Calculated properties

1. Li2CaI4 [P-42m]: DFT (PBE) volumetric mass density 3.199 g cm⁻³, mean nearest-neighbour distance 2.836 angstrom, lattice parameter a 6.528 angstrom, lattice constant c 6.841 angstrom, Ca-site bond length averaged over the 4 nearest neighbours 3.017 angstrom
2. Hf4WC5 [R-3m]: DFT (PBE) volumetric mass density 13.16 g cm⁻³, mean nearest-neighbour distance 2.280 angstrom, lattice parameter a 3.244 angstrom, lattice constant c 39.78 angstrom, Hf-site bond length averaged over the 6 nearest neighbours 2.312 angstrom